First-principles data

Task: estimate the DFT-HSE06 result for RaBa3SrO(O2)4 [P4/nmm].
Answer: theoretical least direct gap 3.78 eV

Task: estimate the DFT-r2SCAN result for Nb3V9Au6C8 [P3].
Answer: energy of formation -0.48 eV per atom

Task: estimate the DFT-HSE06 result for KB3SeO7 [P2_1/c].
Answer: energy of formation -2.08 eV per atom

Task: estimate the r²SCAN+rVV10 result for Li3Cd20SbSe24 [R3].
Answer: bulk modulus 44 GPa

Q: What does r²SCAN+rVV10 give for an Er2RhSi2B(112) slab [Fddd]?
A: The surface energy is 1.58 J/m².

Q: What does r²SCAN+U give for a La17GdCu6O36(11-1) slab [C2/m] (remark: may be polar)?
A: The surface energy is 1.11 J/m².

Task: estimate the DFT-r2SCAN result for an YGe3(041) slab [Cmcm].
Answer: surface energy 0.92 J/m²

Q: What does r²SCAN+rVV10 give for the (010) surface of Na2SnGeP2 [Pm]?
A: The surface energy is 0.83 J/m².

Task: estimate the DFT-r2SCAN result for Y3AgO6 [P-1].
Answer: shear modulus 68 GPa and Young's modulus 177 GPa

Task: estimate the DFT-r2SCAN result for CaHf31C16N16 [Cm].
Answer: net moment 0.00 μB per atom

Q: What does the study of doping limits (r²SCAN, against HSE06's band edges) give for ordered Ge0.2Si0.8 [R3m]?
A: The p-type doping limit above the valence-band top is -1.40 eV and the n-type doping limit below the conduction-band bottom is -1.51 eV.

Task: estimate the DFT-HSE06 result for KAg3Zn2Cl8 [P2_1/m].
Answer: theoretical band gap 3.89 eV

Q: What does DFT-r2SCAN give for a Sc3Zr2Bi3(10-10) slab [P6_3/mcm]?
A: The adsorption energy of whole CH4 in r2SCAN is -0.14 eV.

Task: estimate the DFT-r2SCAN result for Pb2ZrO6 [P2_1/c].
Answer: bulk modulus 166 GPa

Q: What does DFT-r2SCAN give for SrSc39O5N35 [P4/m]?
A: The bulk modulus is 206 GPa.

Q: What does DFT-r2SCAN give for NH4Mg3AlSi3O10(OH)2 [P2_1]?
A: The density is 2.59 g/cm³, the energy above competing phases is -14 meV/atom and the cohesive energy is 5.27 eV/atom.

Task: estimate the DFT-r2SCAN result for TaV3C [Pnma].
Answer: energy of formation -0.37 eV per atom

Task: estimate the DFT-r2SCAN result for RbBa2Pt8 [Cm].
Answer: bulk modulus 121 GPa

Task: estimate the DFT-r2SCAN result for a Gd2Mn2O7(001) slab [P2_1].
Answer: surface energy 0.93 J/m²

Q: What does DFT-HSE06 give for Bi2MgO4 [P4_2/mbc]?
A: The net moment is 0.00 μB per atom.

Q: What does DFT-HSE06 give for Nd2SmPa3O12 [P-3m1] (remark: 4f levels left out)?
A: The theoretical band gap is 5.01 eV.

Q: What does DFT-r2SCAN give for CaGa2O4 [Fd-3m]?
A: The shear modulus is 42 GPa and the Young's modulus is 116 GPa.

Task: estimate the r²SCAN+rVV10 result for Ag6BiO8(CO3) [Imm2].
Answer: theoretical band gap 0.00 eV

Task: estimate the DFT-r2SCAN result for Ba2V2O7 [P-1].
Answer: density 4.50 g/cm³, energy above competing phases -19 meV/atom and cohesive energy 6.08 eV/atom